First-principles data

With rev-vdW-DF2, we obtain for RuCl2(CO)3 adsorbed on the Ru(0001) surface precovered with 7.9 × 10^14 NH/cm² (simulation cell of 1.02 nm² in the surface plane) (remark: the layer rearranges into a higher form than its reference, and a lower one may exist) a net adsorbate charge (Bader partitioning of the electron density) of -1.37 e, a work function shift upon adsorption of 1.43 eV and a maximum harmonic vibrational wavenumber of the adsorbate of 1976 cm⁻¹.

Calculations on CH3CHI adsorbed on Ir(111) precovered with 2.5 Me-amd per nm² (1.61 nm² cell, Me-amd: N,N'-dimethylacetamidinate) with rev-vdW-DF2 yield a net adsorbate charge (Bader partitioning of the electron density) of -0.11 e, a work function shift upon adsorption of 0.00 eV and a maximum harmonic vibrational wavenumber of the adsorbate of 3016 cm⁻¹.